AuMn2S4 (#227), point defect Mn_Au^{×}, 28-atom supercell by PBEsol => electronic DOS in a window of about ±0.4 eV centered on the Fermi energy 0.600 states/eV per atom, spin polarization ratio near the Fermi energy -63.44 %, cell spin magnetic moment 23.71 Bohr magnetons, maximum local spin moment 3.571 Bohr magnetons
La4Te2SeS (#10), point defect Cl_Se, 1 out of 4 by SOGGA (remark: doubtful: the average over energy may be far from the value at the Fermi level itself, and can even change the other way) => electronic DOS in a window of about ±0.4 eV centered on the Fermi energy 0.581 states/eV per atom